{"formula": "substrate-free Hf0.5Zr0.5O2 film 4 cation layers thick, cut parallel to the (110) plane of the non-polar Pbcn crystal", "case": "indexed with a = 5.0 Å, b = 5.7 Å, c = 5.2 Å, alternating Hf/Zr layers, no adsorbates", "xc": "r2SCAN+rVV10", "remark": "not checked against measurements; the k-mesh can miss a band edge", "electron affinity (from the bulk band edge, mean of both faces) [eV]": 1.73}
{"formula": "vacuum-separated ZrO2 (001) slab containing 6 cation planes and constructed from the tetragonal structure (space group P42/nmc)", "case": "Miller indices refer to a 3.6 × 3.6 × 5.2 Å cell, 1×2 supercell, clean surfaces", "xc": "HSE06 on r2SCAN+rVV10 geometries", "remark": "not checked against measurements; the k-mesh can miss a band edge", "electron affinity (from the bulk band edge, mean of both faces) [eV]": 3.14}
{"formula": "slab model of the orthorhombic Pca21 HfO2 (100) surface (free-standing, 6 cation layers)", "case": "top and bottom surfaces each with 1 NH replacing oxygen per 25 Å² cell, polar direction c", "xc": "r2SCAN+rVV10", "remark": "not checked against measurements; sensitive to the arrangement of H; the k-mesh can miss a band edge", "electron affinity (from the bulk band edge, mean of both faces) [eV]": 1.94}